First-principles data

gas-phase ligand-exchange reaction Ni(CH2CHCH2)2 + GeH4 → NiH(CH2CHCH2) + GeH3CH2CHCH2 | ωB97M-V//ωB97X-D3(BJ) | κ_Eckart (highest TS, 100 °C) 1 | κ_Eckart (highest TS, 200 °C) 1 | κ_Eckart (highest TS, 300 °C) 1 | κ_Eckart (highest TS, 400 °C) 1
bare, unpassivated (0001) surface of the α polymorph of Al2O3, surface Al atom (bonded to 3 O, and to N of the adsorbate; 0.4 Å above the adsorbate-free surface's top heavy atom) beside intact adsorbed SiH2(NMe2)2, coverage 0.73 per nm² | HSE06 ΔSCF on r²SCAN+rVV10 geometries (remark: its lab check passed, but had no case like this; partly dissociated, with a bond stretched by over 18%; its calibration, in a metal, may not carry over; a bond of the surface opens) | Al 2p3/2 BE (vs. E_vac of the adsorbate-free surface, one-point calibration to experiment) 78.31 eV
missing O atom with N added, near the boundary of amorphous HfO2 on amorphous SiO2, 0.8 Å into the amorphous SiO2 from interface 1 | hybrid DFT (HSE06) (remark: one site in one model; this method missed its lab check) | a_iso (14N, atom with the most spin, q = 0) 26.0 MHz
C on O's site with added F near the interface of amorphous HfO2 on amorphous InGaZnO4, 3.1 Å into the amorphous InGaZnO4 from interface 1 | DFT (r2SCAN) (remark: one site in one model; includes a wider rearrangement of the stack; an unsure charge correction; not checked against measurements) | ΔE_pass relative to F2 molecules, EF at mid-gap of a-InGaZnO4 (negative = exothermic) -2.52 eV | passivation reaction energy at the midgap Fermi level of amorphous InGaZnO4, HF consumed and 1/2 H2 formed (negative if exothermic) 0.30 eV